r2SCAN+rVV10 with HSE06 band edges gives I41md NbAs(001) on R3c ZnSnO3(11-20) (remark: this method failed a lab check: a barrier's change between two metals on one substrate) a barrier height Φ_Bn of -0.19 eV.

r2SCAN+rVV10 with HSE06 band edges gives Hf3AlN(001) [Cmcm] on Pb2ZrTiO6(100) [I4mm] [perovskite (110)] (remark: this method failed a lab check: a barrier's change between two metals on one substrate) a barrier height Φ_Bn of 0.13 eV.

r2SCAN+rVV10 with HSE06 band edges gives NbAs(101) [I41md] on PdSe2(001) [Pbca] (remark: this method failed a lab check: a barrier's change between two metals on one substrate) a barrier height Φ_Bn of 0.29 eV.

r2SCAN+rVV10 with HSE06 band edges predicts that Pb(110) [Fm-3m] on Bi12GeO20(110) [I23] (remark: this method failed a lab check: a barrier's change between two metals on one substrate) has a barrier height Φ_Bn of 0.62 eV.

r2SCAN with HSE06 band edges predicts that PtIn2 deposited on Cd2SeTe(001) (remark: this method failed its lab check) has a barrier height Φ_Bn of 0.18 eV and a barrier height Φ_Bp of 0.91 eV.

r2SCAN+rVV10 with HSE06 band edges predicts that MoP(10-10) [P-6m2] on Pb2ZrTiO6(100) [I4mm] [perovskite (110)] (remark: this method failed a lab check: a barrier's change between two metals on one substrate) has a barrier height Φ_Bn of 0.32 eV.

r2SCAN+rVV10 with HSE06 band edges predicts that the Cu(111)–monolayer Bi2Te3 interface (remark: this method failed a lab check: a barrier's change between two contacts, against spectra) has a barrier height Φ_Bn of -0.978 eV and a barrier height Φ_Bp of 1.415 eV.

r2SCAN+rVV10 with HSE06 band edges gives the SiO2(111) (α-cristobalite type)–Ir(111) interface a barrier height Φ_Bn of 3.71 eV.

r2SCAN with HSE06 band edges predicts that LaH2 deposited on GaN(000-1) (remark: this method failed its lab check) has a barrier height Φ_Bn of 0.20 eV and a barrier height Φ_Bp of 2.96 eV.

r2SCAN with HSE06 band edges predicts that YSi on InAlP2(001) (remark: this method failed a lab check: a barrier's change between two contacts on one III–V crystal; this method failed a lab check: a barrier's change between two nitrides or other such compounds on Si or Ge) has a barrier height Φ_Bn of 0.90 eV.

r2SCAN+rVV10 with HSE06 band edges gives TaN(10-10) [P-62m] on InSb(110) [F-43m] (remark: this method failed a lab check: a barrier's change between two metals on one substrate) a barrier height Φ_Bn of -0.14 eV and a barrier height Φ_Bp of 0.20 eV.

r2SCAN+rVV10 with HSE06 band edges predicts that the HfTe2–monolayer BiOI interface (remark: this method failed a lab check: a barrier's change between two contacts, against spectra) has a barrier height Φ_Bn of -0.048 eV.